* SrMgPtGa$_2$ (Imm2, orthorhombic): DFT-r2SCAN ε$_2$ at 0.5 eV excluding the intraband (Drude) term 59, ε$_2$ at 0.75 eV excluding the intraband (Drude) term 32, ε$_2$ at 1 eV excluding the intraband (Drude) term 28, ε$_2$ at 1.25 eV excluding the intraband (Drude) term 27, ε$_2$ at 1.5 eV excluding the intraband (Drude) term 24, ε$_2$ at 2 eV excluding the intraband (Drude) term 19
* Ag$_3$F$_4$ (I4/mmm, tetragonal): DFT-r2SCAN density of states at the Fermi energy 0.57 per eV per atom